Calculated properties

| compound | space group | functional | result |
|---|---|---|---|
| Rb2Li2HfSe4 | C222 | r2SCAN | r2SCAN electronic dielectric constant 3.69 |
| SrIn3 | I4/mcm | r²SCAN+rVV10, from the optical spectrum | Drude plasma frequency 5.51 eV |
| Ba2OIF | Cmme | r²SCAN+rVV10 | volume 27.9 A^3/atom |
| LuZrS2 | R-3m | r2SCAN | ΔH_f -1.83 eV/atom |
| In2Zr3S8Br2 | C2/m | r²SCAN+rVV10 | volume 24.5 A^3/atom |
| LiHf2TiN4 | I-4m2 | r2SCAN | computed band-gap energy 0.00 eV |
| KBrO3 | R3m | G0W0 from r²SCAN (with r²SCAN's spin-orbit coupling added) | computed lowest direct G₀W₀ quasiparticle gap including SOC 6.46 eV; computed difference between the direct and fundamental band gaps (G0W0+SOC) 0.00 eV |
| Cs3CuTiS4 | P2/c | r2SCAN | mass density 3.39 g/cm^3; ΔE vs. competing phases 1 meV/atom; cohesive energy per atom 3.90 eV/atom |
| PaAu2Tl | Fm-3m | r2SCAN | volume 21.9 A^3/atom |
| ZrSiTe (zirconium silicon telluride) | P4/nmm | PBEsol | electron-phonon-coupling-weighted log-average phonon energy 18.9 meV; λ_ep⟨(ħω)²⟩ 63 meV² |
| LaAl2C2 | P-3m1 | r2SCAN | ρ_ph(300 K) along the best-conducting direction (r2SCAN) 17.50 μΩ-cm; ρ_max/ρ_min over crystal directions in r2SCAN 13.80; r2SCAN electron-phonon resistivity at 77 K in the Ziman approximation 3.78 μΩ-cm; phonon-limited temperature coefficient of resistivity α (300 K) 0.389 % per K; Drude momentum relaxation time at T = 300 K calculated with r²SCAN 9.5 fs; Drude plasma frequency calculated with r2SCAN 4.50 eV |
| Ruddlesden-Popper barium orthostannate | I4/mmm | r2SCAN | ε_inf 3.99; frequency of the lowest Γ-point optical mode 91 1/cm; frequency of the highest optical mode at the Γ point (LO–TO splitting included) 664 1/cm; mean polar phonon frequency 161 1/cm |